First-principles data

Tl2MoCl2F4 [C2/m]
functional: r²SCAN+U
average QTAIM charge of Tl: 0.85 e
average QTAIM charge of Mo: 2.46 e
average QTAIM charge of Cl: -0.64 e
average QTAIM charge of F: -0.72 e

Sc6CrRh5 [Immm]
functional: r2SCAN meta-GGA
average QTAIM charge of Sc: 1.54 e
average QTAIM charge of Cr: -0.35 e
average QTAIM charge of Rh: -1.78 e

Pu2TeF4 [R-3m, No. 166]
functional: r²SCAN+U
average QTAIM charge of Pu: 2.18 e
average QTAIM charge of Te: -1.15 e
average QTAIM charge of F: -0.80 e

AgIn2S3Cl [R-3m]
functional: r2SCAN meta-GGA
average QTAIM charge of Ag: 0.46 e
average QTAIM charge of In: 1.47 e
average QTAIM charge of S: -0.91 e
average QTAIM charge of Cl: -0.68 e